{"compound": "Ca2AlSn3Ge4", "space_group": "Cm", "method": "r2SCAN", "remark": "doubtful: the cell and its end members may not have kept one structure", "energy of mixing from CaAl2Ge2 and CaSn2Ge2 in the P-3m1 structure [meV/atom]": 35.78}